DFT results

- Li2Ba2SrCaSi2N6 [C2/c]: DD-r2SCANH with spin-orbit coupling difference between the lowest direct and fundamental band gaps (E_dir − Eg) in DD-r2SCANH 0.02 eV